First-principles data

Task: estimate the PET-OMat-S (machine-learned potential) result for Zr4PdAu [P4/mmm, No. 123].
Answer: enthalpy of formation -0.46 eV/atom

Task: estimate the BLYP result for HT-TiPtGe [Pnma] (remark: doubtful: it includes the strain energy of another functional's geometry).
Answer: enthalpy of formation -0.60 eV/atom

Task: estimate the PBEsol result for RbCl2F [P4/mmm, No. 123].
Answer: enthalpy of formation -1.44 eV/atom

Q: What does AM05 give for LiYSe2 [P3m1, No. 156] (remark: doubtful: it includes the strain energy of another functional's geometry)?
A: The enthalpy of formation is -1.67 eV/atom.

Task: estimate the HSE06 result for Mg2CdZnSe4 [Amm2].
Answer: enthalpy of formation -1.10 eV/atom

Task: estimate the MACE-MPA-0 (machine-learned potential) result for ZrS [Cmcm].
Answer: enthalpy of formation -1.58 eV/atom

Q: What does PET-OMAD-S (machine-learned potential) give for Hf2ZrCN2 [I4/mmm, No. 139]?
A: The enthalpy of formation is -1.67 eV/atom.

Q: What does r2SCAN give for Ti3Mo [Amm2]?
A: The enthalpy of formation is -0.01 eV/atom.

Task: estimate the r2SCAN result for V4Pt [R-3m, No. 166].
Answer: enthalpy of formation -0.32 eV/atom

Q: What does r2SCAN+D3(BJ) give for tetragonal silver indium selenide?
A: The enthalpy of formation is -0.51 eV/atom.
Experimentally, it has a formation enthalpy of -241.8 kJ/mol.

Q: What does PET-MAD-S 1.6 (machine-learned potential) give for InGa2AlAs4 [P3m1, No. 156]?
A: The enthalpy of formation is -0.44 eV/atom.

Task: estimate the PBEsol result for Hf2AuNi [Amm2].
Answer: enthalpy of formation -0.46 eV/atom

Task: estimate the SCAN result for In4TeSeS2 [Cm, No. 8] (remark: doubtful: it includes the strain energy of another functional's geometry).
Answer: enthalpy of formation -0.58 eV/atom

Task: estimate the PBEsol result for In5Sb3S3 [Pmm2, No. 25].
Answer: enthalpy of formation -0.23 eV/atom

Task: estimate the rMS-RPBEl result for In2Si [I4/mcm, No. 140] (remark: doubtful: it includes the strain energy of another functional's geometry).
Answer: enthalpy of formation 0.28 eV/atom

Q: What does MACE-MPA-0 (machine-learned potential) give for Zr5Hg [P4/mmm]?
A: The enthalpy of formation is -0.06 eV/atom.

Q: What does LDA give for Hf3Ge3N8 [R-3m] (remark: doubtful: it includes the strain energy of another functional's geometry)?
A: The enthalpy of formation is -1.15 eV/atom.

Task: estimate the optB88-vdW result for Sr2PtAl [R3m].
Answer: enthalpy of formation -0.72 eV/atom

Task: estimate the OFR2 result for MnCoRuSn [Pmmm, No. 47].
Answer: enthalpy of formation -0.03 eV/atom

Task: estimate the TM result for magnesium hexafluorotitanate [Fm-3m, No. 225].
Answer: enthalpy of formation -3.54 eV/atom

Task: estimate the PBEsol result for PtAl4Si [R-3m].
Answer: enthalpy of formation -0.45 eV/atom

Task: estimate the MS2 result for TaIrSi [F-43m, No. 216] (remark: doubtful: it includes the strain energy of another functional's geometry).
Answer: enthalpy of formation -0.58 eV/atom

Q: What does SevenNet-0 (machine-learned potential) give for OsP4 [C2221]?
A: The enthalpy of formation is -0.44 eV/atom.

Task: estimate the HSE06 result for YSn3As4 [Pm-3m] (remark: doubtful: it includes the strain energy of another functional's geometry).
Answer: enthalpy of formation -0.42 eV/atom